## hafnium tin oxide (HfSnO4) (#65), (010) facet
r²SCAN results
E_surf: 1.40 J/m^2

## CsGeTe2 (#14), (111) facet
r²SCAN+rVV10 results
E_surf: 0.31 J/m^2

## Sc3CdC (Pm-3m), (210) surface
r²SCAN results
E_surf: 1.68 J/m^2

## hafnium titanium rhodium antimonide (Hf2Ti3RhSb3) (#193), (0001) facet
GGA-PBEsol results
E_surf: 1.43 J/m^2

## Y2ThSi12O4 (#166), (0001) facet
r²SCAN results
E_surf: 0.94 J/m^2

## ZnBe3Te4 (I212121), (014) surface
r²SCAN results
E_surf: 0.39 J/m^2

## HfNbO3N (P21), (001) surface
r²SCAN results
E_surf: 1.53 J/m^2

## CoSbS (P213), (211) surface, no spin
r²SCAN+rVV10 results
remark: may be polar
E_surf: 1.48 J/m^2

## LiRhPdSb (P4/nmm), (100) surface
r²SCAN results
E_surf: 1.10 J/m^2

## strontium lanthanum ruthenium oxide (SrLaRu2O6) (#31), (010) facet
r²SCAN results
E_surf: 1.21 J/m^2

## intermetallic CaPb5 (#65), (010) facet
r²SCAN results
E_surf: 0.39 J/m^2

## ordered Mg0.25Cd0.75Te (#38), (001) facet
r²SCAN+rVV10 results
E_surf: 0.46 J/m^2

## lithium calcium orthophosphate (#159), (10-10) facet
GGA-PBEsol results
E_surf: 1.32 J/m^2

## LaIrSb3 (Pbcm), (111) surface
r²SCAN results
E_surf: 0.90 J/m^2

## sodium palladium oxide (Na4Pd2O) (#139), (112) facet
r²SCAN results
E_surf: 0.47 J/m^2

## Ba8CuZnGa2N8 (#12), (31-4) facet
r²SCAN+rVV10 results
E_surf: 0.51 J/m^2